Computed values

According to DFT (r2SCAN), tetragonal SrAu$_3$Pb intermetallic (P4/nmm, tetragonal) (at the lattice parameters of SrAu$_3$Ge) has a mean density of states in a window of roughly ±0.2 eV centred on E$_F$ of 0.398 states/eV per atom. According to r²SCAN-L, Ti4N3 (Cmmm) has a mean density of states in a window of roughly ±0.2 eV centred on E$_F$ of 0.545 states/eV per atom. According to WC, orthorhombic BaCa$_2$Sn intermetallic (Cmcm, orthorhombic) has a mean density of states in a window of roughly ±0.2 eV centred on E$_F$ of 0.568 states/eV per atom. At the SCAN level, HfTiRhAu3 (P4mm) shows a mean density of states in a window of roughly ±0.2 eV centred on E$_F$ of 0.565 states/eV per atom.